Task: estimate the r2SCAN+rVV10 result for MnAuTe$_{2}$ in R$\bar{3}$m.
Answer: average Mn Bader charge 0.94 e, average Au Bader charge -0.16 e and average Te Bader charge -0.39 e

Q: What does r2SCAN give for Y$_{4}$ZnInAl$_{2}$ in R$\bar{3}$m?
A: The average Y Bader charge is 1.39 e, the average Zn Bader charge is -1.23 e, the average In Bader charge is -1.38 e and the average Al Bader charge is -1.48 e.